Computed values

When a Ti₂NbN₃(110) slab [No. 139] (8.6 Å thick layer) is calculated with PBEsol, the surface energy is 1.42 J/m2.
When a cubic BaPtAs(001) slab (10.1 Å thick layer) is calculated with PBEsol, the surface energy is 0.79 J/m2.
We ran RPBE on the (11-20) surface of Ti2CO [R-3m] (6.0 Å film) (remark: doubtful: it includes the strain energy of another functional's geometry) and found that its surface energy is 2.59 J/m2.
When a SrAuSi₃(100) slab [No. 107] (8.8 Å thick layer) is calculated with PBEsol, the surface energy is 0.85 J/m2.
We ran PBE on a MnRuP₂(001) slab [No. 11] (6.0 Å thick layer) (remark: doubtful: it includes the strain energy of another functional's geometry) and found that its surface energy is 2.05 J/m2.
We ran PET-OMat-S (machine-learned potential) on an IrCuAl₂(110) slab [No. 67] (4.3 Å thick layer) and found that its surface energy is 1.55 J/m2.
We ran PBEsol on an Ag(112̄0) slab [No. 166] (4.3 Å thick layer) and found that its surface energy is 1.19 J/m2. In experiments on Ag (Fm-3m), the mean surface energy is 1.14 J/m² (crystal-vapor).
We ran PBE on a rock-salt PbSe(001) slab [No. 225] (18.5 Å thick layer) (remark: doubtful: it includes the strain energy of another functional's geometry) and found that its surface energy is 0.16 J/m2.